{"compound": "low-density a-InGaZnO4 (ρ = 4.75 g/cm³)", "system": "O atom (bonded to 2 In and 1 Ga; 2.80 Å from the defect) at an O vacancy (charge 0; the missing O was bonded to 2 In and 1 Zn; nearest metals Zn at 1.6 Å, In at 1.9 Å, In at 2.5 Å, Ga at 3.0 Å and Ga at 3.5 Å)", "method": "r2SCAN", "remark": "not checked against measurements; a learned potential made the glass; with the core hole its sign may differ", "initial-state O 1s core-level binding energy shift relative to the O average in the defect-free film [eV]": 0.39, "O 1s binding energy shift without final-state effects, relative to the same atom in the absence of the defect [eV]": -0.21}